[mTASK] Y2BiSbO8 in Cmmm, no. 65, (010) facet, 7.2 Å thick: ionisation energy = 7.4 eV
[PET-MAD-S 1.6 (machine-learned potential)] CdHg3Se2Te2 in R3m, no. 160, neutral V_Hg (next to 1 Se and 3 Te), 32-atom cell, μ_i = μ_i(pure element): formation enthalpy = 1.3 eV
[hybrid DFT (HSE06)] NbMo5 in C2/m, no. 12, Ta_Nb, 1 in every 6 substituted: near-Fermi-level density of states (DOS, window half-width ≈ 0.4 eV) = 0.441 states/eV per atom
[DFT (LDA)] Ru3GaAl2 in Cmmm, no. 65, (010) facet, 19.0 Å thick: near-Fermi-level density of states (DOS, window half-width ≈ 0.2 eV) = 0.928 states/eV per atom